1. H interstitial near the interfaces of a ZrO2/SiO2/Si(001) gate stack, 2.0 Å inside the amorphous ZrO2 layer from interface 3 (second SiO2/ZrO2 boundary), coordinated by 1 O when q = +1 and by 2 Zr when q = -1: HISS (remark: one site in one model; shallow levels aren't counted; its depth differs with its charge) energetically favored charge state with EF at the VBM of silicon 1 e, equilibrium defect charge for the Fermi level at EC of Si -1 e
2. interstitial H in the Si3N4/Si(111) interface region, distance to interface 2 = 0.1 Å, in a-Si3N4, CN(N) = 1 at q = +1, CN(Si) = 1 at q = -1: HSE06 (remark: one site in one model; shallow levels aren't counted) energetically favored charge state with EF at the VBM of silicon 1 e, equilibrium defect charge for the Fermi level at EC of Si -1 e
3. regular Si-Si bond with an added Cl atom near the nitrided SiO2/Si(001) interface, 1.2 Å on the silicon side of interface no. 1: TASK (remark: one site in one model; shallow levels aren't counted) energetically favored charge state with EF at the VBM of silicon 1 e, equilibrium defect charge for the Fermi level at EC of Si -1 e
4. a Si vacancy near the interface of Si2N2O on Si(001), 3.5 Å into the Si from interface 1, at a site bonded to 4 Si: HSE06 (remark: one site in one model; shallow levels aren't counted; a nearby site is lower; a lower state of another sort isn't counted; a broken-symmetry spin state) energetically favored charge state with EF at the VBM of silicon 1 e, equilibrium defect charge for the Fermi level at EC of Si -2 e